Compound	Space group	System	Method	Result
Ca2Ti2SnO8	C2/m	(110) surface, 15.8 Å film	GGA-PBEsol	electron affinity 3.17 eV
Mg4ScRh5 intermetallic	#123	(110) slab, 8.8 Å slab	r2SCAN+SOC	work function 4.21 eV